Computed values

Q: What does r²SCAN+U give for VO [C2/m]?
A: The ΔEf is -2.00 eV/atom.
Experiment gives VO (Fm-3m) a formation enthalpy of -100 kcal/mol (298 K).

Task: estimate the r²SCAN result for Pd4Ru5V7 [P4mm].
Answer: ΔEf -0.23 eV/atom

Q: What does r²SCAN give for Ir4Ru4LaSr2CsSi4As4 [P4/mmm]?
A: The ΔEf is -0.83 eV/atom.

Q: What does GGA-PBEsol give for Pt3Np [P63/mmc]?
A: The ΔEf is -0.47 eV/atom.

Q: What does r²SCAN give for Li2LaInSe4 [I-42m]?
A: The ΔEf is -1.47 eV/atom.

Q: What does r²SCAN give for CuPt2Rh [Cmmm]?
A: The ΔEf is -0.12 eV/atom.

Q: What does r²SCAN give for V6Sr4Ba6O25 [P3]?
A: The ΔEf is -3.10 eV/atom.

Q: What does r²SCAN+D4 give for SbTe3 [Cmcm]?
A: The ΔEf is 0.07 eV/atom.